Simulation summary

When the band of the bend of SiH bonded to three Si (4 modes per cell) at the reacting site before the step GeH3* → GeH* + H2(g) (at two bonded surface atoms (Si-GeH3 and Si-H)) on otherwise hydrogen-terminated Si(110) surface (1.3 nm² cell) is calculated with r2SCAN+rVV10, the intensity-weighted centroid of the harmonic frequencies is 635 cm^-1 and the harmonic freq. (deuterated, H → D) is 472 cm^-1.
We ran rev-vdW-DF2 on the band of the skeletal bend at C bonded to three C and N (mixed with the C-C stretch of CH3 bonded to C; rock of CH3 bonded to C; the highest in wavenumber of 3 such; 5 modes per cell) at the reacting site after the step O-H* + Mo(NtBu)2(NMe2)2 → O-Mo(NtBu)2(NMe2)* + HNMe2 on α-cristobalite SiO2(101) slab bearing 4.9 single silanols (≡Si-OH) per square nanometer of surface (1.6 nm² cell) (remark: such values missed their lab check in r2SCAN+rVV10; the product may have lower forms) and found that its intensity-weighted centroid of the harmonic frequencies is 1180 cm^-1.